Computed values

reaction of AlH(CH3)2 with N2H4 to form Al(NH2NH)(CH3)2 and H2 in the gas phase | CCSD(T)//ωB97X-D3(BJ) | reaction enthalpy at 298 K -92.0 kJ/mol
solid C12H28O4Si (SMILES CC(C)O[Si](OC(C)C)(OC(C)C)OC(C)C), molecular crystal, sp. gr. I41/a, Z(primitive) = 2 | rev-vdW-DF2 (remark: this method missed its lab check on differences between like compounds; melting and decomposition are ignored; this functional's sublimation energies depend on the pseudopotentials) | log10 of the vapor pressure in Pa (0 °C) -0.8 | log10 of the vapor pressure in Pa (25 °C) 0.9 | log10 of the vapor pressure in Pa (50 °C) 2.3 | log10 of the vapor pressure in Pa (100 °C) 4.5 | sublimation temperature at a vapor pressure of 1 Torr 320 K
Zn-Zr co-doped wurtzite AlN with 8.33% Zn and 8.33% Zr on the cation sites, (0001)-oriented film at 0% biaxial strain, single Al40Zn4Zr4N48 special quasirandom structure, monodomain | r2SCAN+rVV10 (remark: not checked against measurements) | piezoelectric constant e33 1.76 C/m² | piezoelectric constant e31 -0.66 C/m² | piezoelectric constant e15 -0.33 C/m² | piezoelectric constant e31,f of a clamped film -1.29 C/m²
C2H6/a-SiO2 with 4.1 surface Si-CH3 groups per nm², associative (non-dissociative) adsorption at 0.69 nm⁻² | r2SCAN+rVV10 (remark: one small patch, and a learned potential made the glass) | shortest nonbonded distance from adsorbate H to surface H 2.25 Å | largest change in C-H bond length on adsorption 0.002 Å | largest change in C-C bond length on adsorption 0.001 Å
elementary step *Al(CH3CH(CH2)CH3)2 → *Al(CH3CH(CH2)CH3) + *CH3CH(CH2)CH3 over the Al–Co-terminated CoAl (110) facet | r2SCAN+rVV10//rev-vdW-DF2 (remark: the same calculation in rev-vdW-DF2 missed its lab check; the slab's lower magnetic state isn't used) | activation barrier from the adsorbed reactant 0.24 eV
RuAl (space group Pm-3m), in tension along [100], other stresses relaxed | RPBE (remark: not checked against measurements) | engineering tensile strain at the peak stress 15 %
•Si≡N3 defect near the Si3N4/GaN(1-100) interface, 5.0 Å into the amorphous Si3N4 from interface 2, total charge 0, reaction: Si• + H2 → Si-H + H | DFT (r2SCAN) (remark: one path at one site in one model; the released atom ends up bonded, not free; an end point may not be fully relaxed; the bonds that change differ from those named; more than one step, with one saddle converged; not checked against measurements) | forward barrier 0.41 eV
wurtzite Al0.75Sc0.25N with As on 8.33% of the anion sites, stress-free, one quasi-random Al36Sc12N44As4 cell | DFT (LDA) (remark: not checked against measurements) | lattice constant a 3.279 Å | lattice constant c 4.993 Å